Calculated properties

- FeTi3V2(PO4)6 in R3: HSE computed minimum direct energy gap 1.10 eV
- MnCrGeO6 in P42nm: HSE computed minimum direct energy gap 2.27 eV
- MnCoS<sub>2</sub> in #115: HSE computed minimum direct energy gap 2.46 eV
- RbDy2CuSeS3 in Cmcm: HSE (remark: 4f levels left out) computed minimum direct energy gap 1.85 eV
- TlPuGeS3 in P21/m: HSE computed minimum direct energy gap 1.66 eV
- GaHgSeBr in #156: HSE computed minimum direct energy gap 2.38 eV, computed band gap with SOC 1.54 eV, computed direct gap E<sub>g</sub>,dir with spin-orbit coupling included 2.36 eV
- TiPt<sub>2</sub>S<sub>6</sub> in #12: HSE computed minimum direct energy gap 1.42 eV, computed band gap with SOC 1.37 eV, computed direct gap E<sub>g</sub>,dir with spin-orbit coupling included 1.39 eV
- MnCoCuO<sub>4</sub> in #20: r²SCAN+U computed minimum direct energy gap 1.52 eV
- Cs2TcClF5 in I4mm: HSE computed minimum direct energy gap 4.24 eV
- CsZr2(PO4)3 in R-3c: HSE computed minimum direct energy gap 6.39 eV, computed band gap with SOC 6.36 eV
- Ca<sub>3</sub>Cr<sub>2</sub>Se<sub>6</sub>O<sub>18</sub> in #167: HSE computed minimum direct energy gap 4.50 eV
- TaRbCl<sub>6</sub> in #166: HSE computed minimum direct energy gap 3.86 eV, computed band gap with SOC 3.50 eV, computed direct gap E<sub>g</sub>,dir with spin-orbit coupling included 3.71 eV